First-principles data

| crystal | symmetry | system | functional | net magnetization [μ_B/atom] | experiment |
|---|---|---|---|---|---|
| CrPt$_{6}$Cu | Fm-3m | under an applied pressure of 6 GPa | PBEsol+SOC | 0.2 | - |
| MnFe$_{6}$Ge$_{6}$ | P6/mmm | [11-20] axis strained by +2%, remaining dimensions unchanged | r2SCAN | 1.3 | - |
| CuCrO2 | P63/mmc | -0.75% biaxial strain in the (0001) plane | r2SCAN | 0.8 | - |
| Cu$_{2}$TiO$_{4}$ | Fd-3m | - | r2SCAN+rVV10 | 0.3 | - |
| B2 CoFe | - | (110) in-plane biaxial strain of +4.5%, no out-of-plane cell relaxation | PBEsol | 2.3 | unstrained CoFe (CuZn type, Pm-3m): saturation moment per atom 2.35 μB (0 K, ordered state) |
| Mn$_{6}$Te$_{5}$S | R3 | [11-20] axis strained uniaxially by +1.6% | LDA | 0.0 | - |
| MnNi$_{2}$In$_{3}$ | P4/mmm | under an applied pressure of 4.5 GPa | HSE06 | 0.0 | - |
| Fe$_{5}$Al$_{6}$ | Immm | -0.5% (010) biaxial strain | PBEsol | 0.4 | - |
| LiMgFeO$_{3}$ | Imm2 | - | LDA | 0.0 | - |
| CuNi$_{2}$VS$_{4}$ | P-42m | - | PBEsol | 0.2 | - |
| infinite-layer CaFeO$_{2}$ | P4/mmm | under an applied pressure of 4 GPa | HSE06 | 1.0 | - |
| Rb3OsS4 | I4/mmm | - | r2SCAN | 0.1 | - |
| Mn$_{3}$Pt$_{4}$Ni | Cmmm | [100] axis strained uniaxially by +3.6% | SOGGA | 0.0 | - |
| MgMnF6 | Fm-3m | spins up-down-up-down | optPBE-vdW | 0.0 | - |
| Fe$_{6}$ZnSi | R-3m | - | r2SCAN | 1.8 | - |
| hexagonal FeGe | P6/mmm | +2.4% uniaxial strain along [11-20] | AM05 | 0.6 | unstrained FeGe (B20, P213): saturation moment per atom 0.5 μB (bulk, field-saturated helimagnet) |